Calculated properties

PBE predicts that K6TaNbO16 [C2] (-2% biaxial strain in the (001) plane) has a largest Ta–ligand distance in the first coordination shell of 2.073 angstrom and a (001) out-of-plane strain of 1.925 %.
PBE predicts that orthorhombic TaNb$_5$P$_6$ [Imm2, orthorhombic] has a largest Ta–ligand distance in the first coordination shell of 2.549 angstrom.
PBEsol predicts that orthorhombic tantala [Cmmm, orthorhombic] ((001) in-plane biaxial strain of +1.6%) has a largest Ta–ligand distance in the first coordination shell of 2.232 angstrom and a (001) out-of-plane strain of -0.171 %.
PBEsol predicts that TaRuRhCo [Pmmm] (-3% uniaxial strain along [010]) has a largest Ta–ligand distance in the first coordination shell of 2.699 angstrom and a mean strain normal to the load axis of 1.103 %.